| crystal | symmetry | system | method | computed E_g [eV] |
|---|---|---|---|---|
| GaSnBi | I4mm | +1% biaxial strain in the (100) plane, other dimensions held | PBEsol | 0.0 |